Mn5VNb4 (110) in No. 123, 8.5 Å thick film | PBEsol (remark: doubtful) | work function: 4.58 eV
Cd4Mg3S6Se in No. 8, Au-on-Cd substitution (Au_{Cd}) (site 1 of 4), 1 out of 8 | PBEsol | substitution energy: 2.14 eV
GaInScN3 in No. 12, Cd-on-Ga substitution (Cd_{Ga}) (site 1 of 2), 1 out of 4 | PET-MAD-S 1.6 (machine-learned potential) | substitution energy: 2.61 eV
FrLiWO4 in I-4 | HSE12 | computed widest gap near the Fermi level: 6.414 eV | computed gap between filled and empty levels: 6.414 eV